DFT results

rVV10 gives monoclinic Se₃Zr in P2₁/m ((001)-plane biaxial strain: +3%) an energy relative to the unstrained cell of 14.81 meV/atom and a mean in-plane stress, positive in tension of 3.026 GPa. PBEsol predicts that cubic AlCLu₃ in Pm3̄m (with the lattice vectors of Y₃AlC) has a density of states within about 0.2 eV of the Fermi level of 0.194 states/eV per atom. PBEsol gives hexagonal BaCuSi in P6̄m2 a density of states within about 0.2 eV of the Fermi level of 0.769 states/eV per atom, a mean Fermi velocity of 3.732 10⁵ m/s, a Drude plasma energy (mean over directions) of 4.288 eV, a Drude plasma energy (in the basal plane) of 5.147 eV, a Drude plasma energy (along c) of 1.481 eV and a resistivity times mean free path, ρλ (mean over directions) of 15.63 10⁻¹⁶ Ω m². PBEsol predicts that cubic CGd₃Sc in Pm3̄m (with the lattice vectors of Gd₃ScO) has a lowest optical phonon at the zone centre (negative if imaginary) of 77.93 cm⁻¹. r2SCAN predicts that monoclinic ordered AgAlS₀.₅Te₀.₅Se in C2 ((001)-plane biaxial strain: +1%) has a lattice constant a of 12.52 Å, a lattice constant b of 6.068 Å, a lattice constant c of 5.996 Å, a density of 4.817 g/cm³, a mean distance to the nearest neighbour of 2.422 Å and a shortest distance from Ag to its first shell of neighbours of 2.552 Å. HSE06 predicts that monoclinic Al₈CoNi₂Pt in C2/m has a density of states within about 0.4 eV of the Fermi level of 0.233 states/eV per atom and a highest zone-centre vibration of the computed cell of 381.2 cm⁻¹. HISS gives CoN in F-43m a volume of 9.1 Å³ per atom. r2SCAN gives tetragonal Al₂Fe₃Ga in P4/mmm ((001)-plane biaxial strain: -3.6%) a net magnetic moment of 0.84 μB per atom. r²SCAN+SOC predicts that tetragonal Al₇Cu in P4/mmm (with the lattice vectors of AgAl₇) (remark: doubtful) has a density of states within about 0.2 eV of the Fermi level of 0.346 states/eV per atom. r2SCAN predicts that orthorhombic BeSSeTe₂Zn₃ in Pmm2 has a mean electronic relative permittivity of 6.726 and a long-wavelength refractive index (mean over directions) of 2.593. HISS gives tetragonal ordered CuIn₀.₅Al₀.₅S₂ in I4̄2m an elastic constant C13 of 63.42 GPa, an elastic constant C33 of 101.7 GPa, an elastic constant C44 of 44.75 GPa, a Poisson's ratio (Hill average) of 0.315, a longitudinal speed of sound in a polycrystal of 5.465 km/s and a transverse speed of sound in a polycrystal of 2.840 km/s. HSE06 gives Ru3PtNi2 in P3m1 (remark: doubtful: the cell isn't fully relaxed) a volume of 13.3 Å³ per atom.